Calculated properties

PdTe₂ (palladium ditelluride) [No. 62], Se substitutional on Te (Se_Te) (site 2 of 2), 1 in 16 | GGA-PBEsol | ΔE_sub: 0.18 eV
K₄LiAg₃Se₄ [No. 121] | DFT-LDA | ΔH_f: -0.83 eV/atom
NbPdAu₇ [No. 44] | r²SCAN | near-Fermi-level density of states (DOS, window half-width ≈ 0.4 eV): 0.695 states/eV per atom | enthalpy of mixing ΔH_mix from the I4/mmm end members NbPd₈ and NbAu₈: -7.756 meV atom⁻¹
Ba5Sr2Ca5 [C2/m], K substituting for Sr, 1 in 6 | GGA-PBEsol | near-Fermi-level density of states (DOS, window half-width ≈ 0.4 eV): 1.400 states/eV per atom
FeCo₅ [No. 164], (101̄0) facet, 6.8 Å film | PET-OMat-S (machine-learned potential) (remark: doubtful: the cells may differ in a second way, such as a distortion that only some of them made, so their differences needn't come from the stated change) | surface formation energy: 2.26 J m⁻²
Sc6Sn2O [P-3m1], (0001) surface, 15.3 Å film | r²SCAN | workfunction: 3.82 eV
Mo₂Ge₃ [No. 12], neutral Ge interstitial (Geᵢ), 30-atom cell | r²SCAN | near-Fermi-level density of states (DOS, window half-width ≈ 0.4 eV): 0.513 states/eV per atom
MnFe₂Ga [No. 71], (100) facet, 8.8 Å film | r²SCAN | workfunction: 3.83 eV
Mg₂Nb₂O₇ [No. 2], neutral Nb interstitial (Nbᵢ), 44-atom cell, from the pure elements | r²SCAN+D3(BJ)-ATM | formation enthalpy: 2.14 eV
CaAu₂In [No. 225], Hg substitutional on Au (Hg_Au), 1 in 16 | PET-OMAD-S (machine-learned potential) | ΔE_sub: 0.24 eV
InSbS₃ [No. 8] | SCAN+rVV10 | V/N: 23.5 Å^3/atom
Au₃Ag₇Sn [No. 156], neutral missing Ag atom (v_Ag) (next to 8 Ag, 2 Au and 1 Sn), 33-atom cell, from the pure elements | MACE-MPA-0 (machine-learned potential) | formation enthalpy: 0.59 eV
Zn₂InAl₃O₈ [No. 166], neutral missing O atom (v_O) (next to 3 Al and 1 Zn), 28-atom cell, from the pure elements | MS-B86bl (remark: doubtful: it includes the strain energy of another functional's geometry) | formation enthalpy: 5.68 eV
open-framework Si (Si24) [Cmcm], Se substituting for Si (site 1 of 3), 1 in 36 | r²SCAN | lattice parameter a: 3.873 Å | cell parameter along the b axis: 10.74 Å | cell parameter along the c axis: 12.60 Å | average distance from the impurity site to the 4 nearest atoms: 2.544 Å | ΔV/V (per-atom volumes): 0.713 %
Cd5ZnSe5Te [Pmm2], neutral Cd vacancy (site 3 of 5), 24-atom cell, from the pure elements | MACE-MPA-0 (machine-learned potential) | formation enthalpy: 2.19 eV
TiSn₂Pt₂Se₁₀ [No. 12], 2D form, 2 layers | rev-vdW-DF2 | VBM depth below vacuum: 5.60 eV